First-principles data

r²SCAN run on LiSbS2 (space group P3m1) finished: average electron effective mass = 0.88 mₑ
r²SCAN run on Zr2Si3C5 (space group P3m1) (remark: doubtful) finished: average electron effective mass = 1.75 mₑ